{"formula": "V2Al2B", "sg": "Amm2", "xc": "PET-MAD-S 1.6 (machine-learned potential)", "formation energy per atom [eV/atom]": -0.14}